Simulation summary

- hydrolytic breaking of the Si-Si bond by aqueous acid (H$_{3}$O⁺) in silicon modeled as the cluster SiH(SiH$_{3}$)(OH)-SiH$_{3}$, 3 additional explicit water molecules, 1 M etchant, associative mechanism: ωB97M-V/SMD//B3LYP-D4 (remark: this method missed its lab check; probably too high, as the hydronium must stay beside the bond) free energy of the pre-reaction complex with respect to the isolated reactants at 25 °C 28.3 kJ/mol, Gibbs free energy of the first transition state (Si-O bond formation and H transfer) relative to the separated reactants at 25 °C 58.1 kJ/mol, Gibbs free energy of TS2 (Si–Si cleavage with 2 H transfers) relative to the separated reactants at 25 °C 153.3 kJ/mol, G$_{rel}$ of the product complex (25 °C, reference: infinitely separated reactants) -58.2 kJ/mol
- aqueous oxidation of the Si-Si bond of Si(GeH3)2(OH)-SiH3 (a cluster model of SiGe) by HO2⁻, 3 more waters included explicitly, 1 mol dm⁻³ etchant, oxidation proceeds stepwise: ωB97M-V/C-PCM//B3LYP-D4 (remark: this method missed its lab check) free energy of the pre-reaction complex with respect to the isolated reactants at 25 °C -20.8 kJ/mol, Gibbs free energy change at 25 °C from the separated reactants to transition state 1 (Si-O bond-forming step) 11.2 kJ/mol, ΔG(INT) vs. separated reactants (adduct, 25 °C) -19.1 kJ/mol, Gibbs free energy of TS2 (Si–O bond formation, Si–Si and O–O bond cleavage, 2 H transfers) relative to the separated reactants at 25 °C 18.9 kJ/mol, G$_{rel}$ of the product complex (25 °C, reference: infinitely separated reactants) -540.1 kJ/mol
- aqueous-phase rupture of the In–O linkage in In(OH)$_{2}$(H$_{2}$O)-OIn(OH)$_{2}$(H$_{2}$O), a cluster mimicking In$_{2}$O$_{3}$, by a pair of HF molecules, with 3 extra waters treated explicitly, 1 mol L⁻¹ preassembled etchant, metal first coordinates the incoming group: ωB97M-V/C-PCM//B3LYP-D4 (remark: this method missed its lab check; includes the metal's uptake of water; the metal may hold too few waters; forms with a further bridge, which can be much lower, were left out) free energy of the pre-reaction complex with respect to the isolated reactants at 25 °C -82.4 kJ/mol, Gibbs free energy of the first transition state (In-F bond formation and H transfer) relative to the separated reactants at 25 °C -71.2 kJ/mol, ΔG of the intermediate vs. separated reactants (bond intact, new ligand other than H2O on the metal, 25 °C) -127.4 kJ/mol, ΔG(isolated reactants → transition state 2) for cleavage of the In–O bond at 25 °C -81.7 kJ/mol, G$_{rel}$ of the product complex (25 °C, reference: infinitely separated reactants) -99.0 kJ/mol
- Si-Si bond cleavage in Si(SiH$_{3}$)$_{2}$(OH)-SiH$_{3}$ (a cluster model of silicon) by HF in aqueous solution, 1 further explicit water, etchant at 1 mol/L, associative path: ωB97M-V/C-PCM//B3LYP-D4 (remark: this method missed its lab check) free energy of the pre-reaction complex with respect to the isolated reactants at 25 °C 17.7 kJ/mol, Gibbs free energy of the first transition state (Si-F bond formation and H transfer) relative to the separated reactants at 25 °C 101.2 kJ/mol, ΔG for forming the first intermediate, an adduct, from the separate reactants at 25 °C 66.8 kJ/mol, ΔG(separated reactants → Int2) at 25 °C, with the bond cleaved and a new substituent on the central atom 141.9 kJ/mol, free energy of the third activated complex (H transfer) relative to the sum of the individual reactant free energies at 25 °C 162.6 kJ/mol, G$_{rel}$ of the product complex (25 °C, reference: infinitely separated reactants) -88.6 kJ/mol
- wet-etch step in which aqueous F⁻ breaks the Si-C bond of the SiC or SiCO model cluster Si(OH)$_{3}$-CH$_{2}$SiH$_{3}$, 1 further explicit water, etchant at 1 mol/L, associative path: LC-ωPBE-D3(BJ)/SMD//B3LYP-D4 (remark: this method missed its lab check; with so few waters the separated reactants lie too high, so the etchant seems too reactive) free energy of the pre-reaction complex with respect to the isolated reactants at 25 °C -7.5 kJ/mol, Gibbs free energy change at 25 °C from the separated reactants to transition state 1 (Si-F bond-forming step) 19.6 kJ/mol, ΔG(INT) vs. separated reactants (adduct, 25 °C) 10.0 kJ/mol, Gibbs free energy of TS2 (Si–C bond cleavage with H transfer) relative to the separated reactants at 25 °C 111.3 kJ/mol, G$_{rel}$ of the product complex (25 °C, reference: infinitely separated reactants) -68.5 kJ/mol
- the aqueous cleavage of the Si-N bond of Si(NH2)2F-NH2 (a cluster model of silicon nitride) by HF2⁻, 3 further explicit waters, etchant at 1 mol/L, associative path: r2SCAN-D4/SMD//B3LYP-D4 (remark: this method missed its lab check) free energy of the pre-reaction complex with respect to the isolated reactants at 25 °C 20.7 kJ/mol, Gibbs free energy change at 25 °C from the separated reactants to transition state 1 (Si-F bond-forming step) 31.2 kJ/mol, ΔG for forming the first intermediate, an adduct, from the separate reactants at 25 °C -39.5 kJ/mol, ΔG(separated reactants → adduct Int2) at 25 °C -40.1 kJ/mol, ΔG(isolated reactants → transition state 2) for cleavage of the Si–N bond at 25 °C -15.0 kJ/mol, G$_{rel}$ of the product complex (25 °C, reference: infinitely separated reactants) -78.6 kJ/mol
- HF$_{2}$⁻ attack on SiH$_{2}$(OSiH$_{3}$)–OSiH$_{3}$ (molecular model of HSQ) in water with cleavage of the Si–O bond, 3 additional explicit water molecules, 1 M etchant, associative mechanism: ωB97M-V/SMD//B3LYP-D4 (remark: this method missed its lab check) free energy of the pre-reaction complex with respect to the isolated reactants at 25 °C 35.6 kJ/mol, Gibbs free energy change at 25 °C from the separated reactants to transition state 1 (Si-F bond-forming step) 43.9 kJ/mol, ΔG(INT) vs. separated reactants (adduct, 25 °C) 32.7 kJ/mol, Gibbs energy of the Si–O cleavage/H-transfer transition state TS2 at 25 °C relative to the reactants at infinite separation 35.1 kJ/mol, G$_{rel}$ of the product complex (25 °C, reference: infinitely separated reactants) 4.1 kJ/mol
- the aqueous cleavage of the Ti-O bond of Ti(OH)3-OTi(OH)3 (a cluster model of TiO2) by H2O2 (keeping its O-O bond), 3 further explicit waters, etchant at 1 mol/L, a path on which the metal first binds the new group: PBE0-D3(BJ)/SMD//B3LYP-D4 (remark: this method missed its lab check; includes the metal's uptake of water; the metal may hold too few waters; forms with a further bridge, which can be much lower, were left out) free energy of the pre-reaction complex with respect to the isolated reactants at 25 °C 0.5 kJ/mol, Gibbs free energy change at 25 °C from the separated reactants to transition state 1 (Ti-O bond-forming step) 15.6 kJ/mol, relative free energy ΔG of IM1 at 25 °C (bond still intact, new ligand other than water at the metal centre, separated reactants taken as zero) 9.6 kJ/mol, ΔG(TS2, 2 H transfers) vs. separated reactants at 25 °C 49.5 kJ/mol, relative Gibbs energy ΔG of INT2 (bond uncleaved, incoming non-water group bound to the metal, 25 °C, separated reactants as zero) -14.9 kJ/mol, third transition-state free energy at 25 °C for titanium–oxygen bond formation with hydrogen transfer, referenced to infinitely separated reactants -8.5 kJ/mol
- the aqueous cleavage of the Si-N bond of Si(CH3)(NH2)2-NHSiH3 (a cluster model of SiCN) by H3PO4, 3 further explicit waters, etchant at 1 mol/L, associative path: ωB97M-V/C-PCM//B3LYP-D4 (remark: this method missed its lab check) free energy of the pre-reaction complex with respect to the isolated reactants at 25 °C -4.9 kJ/mol, Gibbs free energy change at 25 °C from the separated reactants to transition state 1 (Si-O bond-forming step) 9.8 kJ/mol, ΔG for forming the first intermediate, an adduct, from the separate reactants at 25 °C -27.5 kJ/mol, ΔG(TS2, 2 H transfers) vs. separated reactants at 25 °C -11.8 kJ/mol, ΔG(separated reactants → adduct Int2) at 25 °C -54.8 kJ/mol, TS3 Gibbs energy vs. free reactants (2 H transfers, 25 °C) 19.6 kJ/mol
- aqueous cleavage of the Si-As bond of SiH2(OH)-AsH2 (a cluster model of arsenic-doped silicon) by water, +3 explicit H2O, pure H2O, direct, no adduct: PBE0-D3(BJ)/SMD//B3LYP-D4 (remark: this method missed its lab check) free energy of the pre-reaction complex with respect to the isolated reactants at 25 °C 9.7 kJ/mol, G$_{rel}$(TS1) for Si-O formation, Si-As scission and H transfer (T = 25 °C, separated reactants = 0) 76.5 kJ/mol, Gibbs free energy of the intermediate (bond cleaved, new group on the central atom) relative to the separated reactants at 25 °C 48.3 kJ/mol, G$_{rel}$ of the product complex (25 °C, reference: infinitely separated reactants) -49.8 kJ/mol
- reaction of HF$_{2}$⁻ with Ge(GeH$_{3}$)$_{2}$(OH)-H (a germanium cluster model) in water that breaks the Ge–H bond, 3 additional explicit water molecules, 1 M etchant, associative mechanism: PBE0-D3(BJ)/SMD//B3LYP-D4 (remark: this method missed its lab check) free energy of the pre-reaction complex with respect to the isolated reactants at 25 °C 23.4 kJ/mol, ΔG(INT) vs. separated reactants (adduct, 25 °C) 42.0 kJ/mol, Gibbs free energy ΔG at 25 °C of the second transition state, in which the Ge–H bond breaks and hydrogen is transferred, referenced to infinitely separated reactants 115.3 kJ/mol, G$_{rel}$ of the product complex (25 °C, reference: infinitely separated reactants) 12.4 kJ/mol
- the aqueous oxidation of the Si-H bond of Si(OH)3-H by HO2⁻, 3 further explicit waters, etchant at 1 mol/L, multistep oxidation: PBE0-D3(BJ)/SMD//B3LYP-D4 (remark: this method missed its lab check) free energy of the pre-reaction complex with respect to the isolated reactants at 25 °C -15.1 kJ/mol, Gibbs free energy change at 25 °C from the separated reactants to transition state 1 (Si-O bond-forming step) 18.5 kJ/mol, ΔG(INT) vs. separated reactants (adduct, 25 °C) 6.3 kJ/mol, relative Gibbs energy of TS2 at 25 °C (forming H-O, breaking Si-H and O-O, transferring H, separated reactants = 0) 39.3 kJ/mol, G$_{rel}$ of the product complex (25 °C, reference: infinitely separated reactants) -448.4 kJ/mol